Calculated properties

Compound, Symmetry, Functional, Result
KBeInCl4, P21/m, r2SCAN+rVV10, electron density of states mass 5.1 m_e; effective density of conduction states at 300 K 2.9e+20 per cm³; distance to the next conduction band 0.00 eV; hole mass 1.5 m_e; hole density of states mass 3.7 m_e; effective density of valence states at 300 K 1.8e+20 per cm³
Na6Ca3P4S16, "R3m, No. 160", r2SCAN meta-GGA, electron density of states mass 2.4 m_e; effective density of conduction states at 300 K 9.3e+19 per cm³; distance to the next conduction band 0.37 eV; hole mass 1.7 m_e; hole density of states mass 4.7 m_e; effective density of valence states at 300 K 2.6e+20 per cm³
FrCm(SeO4)2, "P-3, No. 147", r2SCAN meta-GGA, electron density of states mass 0.61 m_e; effective density of conduction states at 300 K 1.2e+19 per cm³; distance to the next conduction band of its spin 0.41 eV; hole mass 21 m_e; hole density of states mass 16 m_e; effective density of valence states at 300 K 1.6e+21 per cm³
Mn2OCl2, "Fddd, No. 70", r2SCAN+U, electron density of states mass 0.47 m_e; effective density of conduction states at 300 K 8.1e+18 per cm³; distance to the next conduction band of its spin 0.68 eV; hole mass 0.98 m_e; hole density of states mass 1.0 m_e; effective density of valence states at 300 K 2.5e+19 per cm³
Fr2Li2CoO4, "P-1, No. 2", r2SCAN+U, electron density of states mass 18 m_e; effective density of conduction states at 300 K 2e+21 per cm³; distance to the next conduction band of its spin 0.04 eV; hole mass 12 m_e; hole density of states mass 12 m_e; effective density of valence states at 300 K 9.8e+20 per cm³
Na2Cr2AsS6, "C2/m, No. 12", r2SCAN meta-GGA, electron density of states mass 2.0 m_e; effective density of conduction states at 300 K 7.2e+19 per cm³; distance to the next conduction band of its spin 1.09 eV; distance to the conduction bottom of the other spin 1.46 eV; hole mass 1.2 m_e; hole density of states mass 3.4 m_e
La7HgBr12, "R-3, No. 148", r2SCAN+rVV10, electron density of states mass 2.8 m_e; effective density of conduction states at 300 K 1.2e+20 per cm³; distance to the next conduction band of its spin 0.26 eV; hole mass 0.45 m_e; hole density of states mass 2.9 m_e; effective density of valence states at 300 K 1.2e+20 per cm³
CuAuSe4, "P21/m, No. 11", r2SCAN meta-GGA, electron density of states mass 0.61 m_e; effective density of conduction states at 300 K 1.2e+19 per cm³; distance to the next conduction band 0.84 eV; hole mass 0.57 m_e; hole density of states mass 0.91 m_e; effective density of valence states at 300 K 2.2e+19 per cm³
Ac(NO3)2Br, "C2/c, No. 15", r2SCAN meta-GGA, electron density of states mass 16 m_e; effective density of conduction states at 300 K 1.6e+21 per cm³; distance to the next conduction band 0.00 eV; hole mass 10 m_e; hole density of states mass 15 m_e; effective density of valence states at 300 K 1.4e+21 per cm³
PaBr4F, "I4/m, No. 87", r2SCAN+rVV10, electron density of states mass 32 m_e; effective density of conduction states at 300 K 4.5e+21 per cm³; distance to the next conduction band 0.15 eV; hole mass 4.3 m_e; hole density of states mass 7.7 m_e; effective density of valence states at 300 K 5.4e+20 per cm³
Rb3Tl3AgCl8, "C2/m, No. 12", r2SCAN+rVV10, electron density of states mass 10 m_e; effective density of conduction states at 300 K 8.5e+20 per cm³; distance to the next conduction band of its spin 3.64 eV; hole mass 4.4 m_e; hole density of states mass 3.9 m_e; effective density of valence states at 300 K 1.9e+20 per cm³
K6MoP4, P63mc, r2SCAN+rVV10, electron density of states mass 3.6 m_e; effective density of conduction states at 300 K 1.7e+20 per cm³; distance to the next conduction band 0.05 eV; hole mass 4.1 m_e; hole density of states mass 3.1 m_e; effective density of valence states at 300 K 1.4e+20 per cm³
MgTi2Si4O12, "P1, No. 1", r2SCAN+U, electron density of states mass 12 m_e; effective density of conduction states at 300 K 1e+21 per cm³; distance to the next conduction band of its spin 0.11 eV; hole density of states mass 20 m_e; effective density of valence states at 300 K 2.2e+21 per cm³; distance to the next valence band of its spin 0.44 eV
Rb2NaZrCl6, Fm-3m, r2SCAN+rVV10, electron density of states mass 2.4 m_e; effective density of conduction states at 300 K 9.1e+19 per cm³; distance to the next conduction band of its spin 0.00 eV; distance to the conduction bottom of the other spin 0.39 eV; hole mass 6.9 m_e; hole density of states mass 8.4 m_e
tetragonal cesium tin triiodide, -, r2SCAN+rVV10, electron density of states mass 0.33 m_e; effective density of conduction states at 300 K 4.7e+18 per cm³; distance to the next conduction band 0.19 eV; hole mass 0.079 m_e; hole density of states mass 0.074 m_e; effective density of valence states at 300 K 5e+17 per cm³
C13H12F3N5, "P-1, No. 2", r2SCAN+rVV10, electron density of states mass 5.1 m_e; effective density of conduction states at 300 K 2.9e+20 per cm³; distance to the next conduction band 0.12 eV; hole mass 2.0 m_e; hole density of states mass 4.9 m_e; effective density of valence states at 300 K 2.8e+20 per cm³
C17H19NO2S, "Cc, No. 9", r2SCAN+rVV10, electron density of states mass 11 m_e; effective density of conduction states at 300 K 9.3e+20 per cm³; distance to the next conduction band 0.00 eV; hole density of states mass 19 m_e; effective density of valence states at 300 K 2e+21 per cm³; distance to the next valence band 0.00 eV
Ac2NI2Cl, Ibam, r2SCAN+rVV10, electron density of states mass 0.52 m_e; effective density of conduction states at 300 K 9.4e+18 per cm³; distance to the next conduction band 0.58 eV; hole mass 1.4 m_e; hole density of states mass 1.9 m_e; effective density of valence states at 300 K 6.8e+19 per cm³
Li2Ag3OsO6, C2/m, r2SCAN meta-GGA, electron density of states mass 3.6 m_e; effective density of conduction states at 300 K 1.7e+20 per cm³; distance to the next conduction band of its spin 0.05 eV; hole mass 1.4 m_e; hole density of states mass 8.2 m_e; effective density of valence states at 300 K 5.9e+20 per cm³
Ba3SrSn2, Ibam, r2SCAN meta-GGA, electron density of states mass 0.22 m_e; effective density of conduction states at 300 K 2.7e+18 per cm³; distance to the next conduction band 0.15 eV; hole mass 0.40 m_e; hole density of states mass 0.59 m_e; effective density of valence states at 300 K 1.1e+19 per cm³
Sr2CdZnO2Se2, "P3m1, No. 156", r2SCAN meta-GGA, electron density of states mass 0.23 m_e; effective density of conduction states at 300 K 2.7e+18 per cm³; distance to the next conduction band 0.72 eV; hole mass 1.0 m_e; hole density of states mass 2.3 m_e; effective density of valence states at 300 K 8.9e+19 per cm³
PmSmHo2N4, "P2/m, No. 10", r2SCAN meta-GGA, electron density of states mass 0.45 m_e; effective density of conduction states at 300 K 7.7e+18 per cm³; distance to the next conduction band 0.01 eV; hole mass 0.48 m_e; hole density of states mass 0.95 m_e; effective density of valence states at 300 K 2.3e+19 per cm³
LaZn2PN4, I-42m, r2SCAN meta-GGA, electron density of states mass 0.34 m_e; effective density of conduction states at 300 K 4.9e+18 per cm³; distance to the next conduction band 1.47 eV; hole mass 0.89 m_e; hole density of states mass 1.4 m_e; effective density of valence states at 300 K 4.1e+19 per cm³
Ra3HgNb2O9, P-3m1, r2SCAN meta-GGA, electron density of states mass 1.9 m_e; effective density of conduction states at 300 K 6.5e+19 per cm³; distance to the next conduction band 0.19 eV; hole mass 0.86 m_e; hole density of states mass 5.3 m_e; effective density of valence states at 300 K 3e+20 per cm³